Calculated properties

Q: What does r²SCAN+rVV10 give for Fe(110) on ZrO2(−111) (baddeleyite structure) (remark: this method failed a lab check: a work of adhesion's change between two substrates)?
A: The ideal work of separation (W_sep) is 1.67 J m-2, the adhesion energy W_ad (capped at twice the metal's surface energy) is 1.67 J m-2 and the contact angle θ is 114 degrees.
In experiments on Fe on ZrO2, the work of adhesion is 1.37 J/m² (liquid metal, in Ar + H2, sessile drop contact angle).

Task: estimate the r²SCAN+rVV10 result for Ccce AuSn₄ (001) grown on P-1 In₄Sn₃O₁₂ (001) (remark: this method failed a lab check: work of separation).
Answer: separation work 1.39 J m-2

Task: estimate the r2SCAN result for the Zr₅Ge₃/Ge (111) contact.
Answer: interfacial energy 0.836 J m-2

Task: estimate the r²SCAN+rVV10 result for Fm-3m Al(111) on P-3m1 MgBr2(0001).
Answer: d_min (film–substrate) 3.68 Å and interface dipole Δ 0.248 eV

Task: estimate the r²SCAN+rVV10 with HSE06 band edges result for a film of P-31m CdAs₂O₆ (10-10) on Fd-3m Ge (111).
Answer: band offset VBM(film) − VBM(substrate) -3.66 eV and band offset CBM(film) − CBM(substrate) -0.110 eV

Q: What does r²SCAN+rVV10 give for P6/mmm TaB₂ (10-11) grown on F-43m InP (110) (remark: this method failed a lab check: work of separation)?
A: The separation work is 1.28 J m-2.

Q: What does r²SCAN+rVV10 give for Fm-3m LiBr(100) on Fd-3m MgAl2O4(110)?
A: The separation work is 0.878 J m-2, the d_min (film–substrate) is 1.84 Å and the interface dipole Δ is 0.124 eV.

Q: What does r²SCAN+rVV10 with HSE06 band edges give for F-43m GaP(110) on Pm-3m SrTiO3(110)?
A: The band offset VBM(film) − VBM(substrate) is 3.10 eV and the band offset CBM(film) − CBM(substrate) is 1.98 eV.

Task: estimate the r²SCAN+rVV10 result for P-62m Yb₃Si₅ (10-10) grown on P-3m1 La₂O₂S (0001) (remark: this method failed a lab check: work of separation).
Answer: separation work 1.32 J m-2

Q: What does r²SCAN+rVV10 give for I4/mcm Ta₂Si (101) grown on Pnma PtSi (101), lattice match 3?
A: The separation work is 3.66 J m-2, the d_min (film–substrate) is 2.32 Å and the work function of the film minus that of the substrate is -1.06 eV.

Q: What does r²SCAN+rVV10 with HSE06 band edges give for the 2D heterostructure SrFI/InSe?
A: The band offset CBM(top layer) − CBM(bottom layer) is 2.28 eV.

Task: estimate the r²SCAN+rVV10 with HSE06 band edges result for InOBr on MoO3.
Answer: band offset CBM(top layer) − CBM(bottom layer) 2.23 eV

Task: estimate the r²SCAN with HSE06 band edges result for Mo₃Hf on Al₂O₃ (remark: a learned potential made the glass; doubtful).
Answer: Φ_Bp 4.46 eV

Task: estimate the r²SCAN+rVV10 result for Fd-3m LaMg₂ (110) grown on Im-3m W (110).
Answer: separation work 3.00 J m-2, d_min (film–substrate) 2.71 Å and work function of the film minus that of the substrate -1.35 eV

Task: estimate the r²SCAN+rVV10 result for Na(110) on HfO2(001) (baddeleyite structure).
Answer: equilibrium interface separation d_eq 1.41 Å

Task: estimate the HSE06 result for orthorhombic dibarium silicate.
Answer: n-type Fermi surface complexity factor N_v*K* from HSE06 1, HSE06 electron effective mass along the lightest direction 0.59 m_0, largest principal electron effective mass (HSE06) 1.01 m_0, smallest HSE06 direct gap between the first and second conduction bands near the band edge 0.09 eV, assured n-type complexity factor calculated with the HSE06 hybrid functional 1 and assured electron DOS mass m_de calculated with the HSE06 hybrid functional 0.73 m_0

Q: What does r²SCAN+rVV10 give for Fm-3m YH₂ (111) grown on Cmcm TiSi₂ (021), lattice match 3?
A: The separation work is 1.86 J m-2, the d_min (film–substrate) is 1.85 Å and the work function of the film minus that of the substrate is -1.95 eV.

Task: estimate the r²SCAN+rVV10 result for a Pd (111)/Ta₂O₅ (110) stack.
Answer: equilibrium interface separation d_eq 2.02 Å

Q: What does r2SCAN give for Sb₃Co on HfSiO₄ (remark: a learned potential made the glass; this method failed a lab check: effective work function on HfO₂)?
A: The EWF is 4.65 eV.

Q: What does r²SCAN+rVV10 give for I4/mcm Zr2Ni(211) on R-3m TlBiS2(0001) (remark: this method failed a lab check: work of separation)?
A: The separation work is 2.56 J m-2.

Q: What does HSE06 + SOC give for the junction between AlGaN (Al content 18.75%) and In₀.₁₂₅Al₀.₆₂₅Ga₀.₂₅N grown on Al₀.₁₈₇₅Ga₀.₈₁₂₅N(10−10) (remark: this method failed a lab check: barrier for holes)?
A: The band offset VBM(first layer) − VBM(second layer) is 0.0987 eV.

Q: What does r²SCAN+rVV10 with HSE06 band edges give for the 2D heterostructure CaFI/Mo₀.₂₅W₀.₇₅Te₂ (remark: this method failed a lab check: barrier for holes)?
A: The band offset VBM(bottom layer) − VBM(top layer) is 2.27 eV.

Q: What does r²SCAN+rVV10 give for Fd-3m Ge (100) grown on P4₂/nmc ZrO₂ (001)?
A: The separation work is 0.930 J m-2, the d_min (film–substrate) is 1.92 Å and the interface dipole Δ is 0.306 eV.

Q: What does r²SCAN+rVV10 give for Fm-3m NbN(100) on Pnma PbCl2(100) (remark: this method failed a lab check: work of separation)?
A: The separation work is 0.724 J m-2.